Calculated properties

crystal	space group	case	theory	result
orthorhombic Al₄Pa	Imma	-	r²SCAN	density ρ 5.96 g/cm³; energy relative to competing phases -1 meV/atom; cohesive energy Ec 4.37 eV per atom; density of states at the Fermi level 0.93 per eV per atom
cubic CdBi₂S₄	Fd3̄m	-	r²SCAN+rVV10	density ρ 5.87 g/cm³; energy relative to competing phases 42 meV/atom; cohesive energy Ec 3.18 eV per atom
orthorhombic AuTlS	Pnma	-	r²SCAN+rVV10	density ρ 9.50 g/cm³; cohesive energy Ec 3.36 eV per atom
orthorhombic GdNaCs₂P₂	Ibam	-	r²SCAN	highest magnetic moment on any atom 7.02 μB; saturation magnetic polarisation Js 0.40 T; magnetic energy difference ΔE = E_other − EFM (lowest-energy other order) 0.0 meV per magnetic atom
Ag2CaSiSe4	I-42m	-	HSE06	volume 24.5 Å^3/atom
hexagonal CrMn₂NaO₆	P6₃/mcm	-	r²SCAN+rVV10	volume 11.9 Å^3/atom
Mn2Fe2Co3Ni	P4/mmm	-	PBE	volume 11.9 Å^3/atom
GdPt2Ge2	I4/mmm	-	r²SCAN	density ρ 12.32 g/cm³; energy relative to competing phases 95 meV/atom; cohesive energy Ec 5.48 eV per atom; density of states at the Fermi level 0.54 per eV per atom
hexagonal SnBaLi₂	P6₃mc	-	r²SCAN	net magnetization 0.00 μ_B/atom
orthorhombic Zn₂Ni₂Ca₁₃	Immm	-	r²SCAN	ΔHf -0.04 eV per atom
tetragonal ScBi₂O₄Cl	P4/mmm	-	r²SCAN+rVV10	volume 15.5 Å^3/atom
cubic Co₇Si	Im3̄m	double counting: fixed, kelvin: 600	PBEsol+DMFT at 600 K with a fixed double counting	DMFT magnetic-ion character of the band-edge states (lesser of the two edge values, 0 if there is no gap or a broad band defines it) 0.0 %; average long-lived magnetic moment of the Co atoms from DMFT 1.0 μB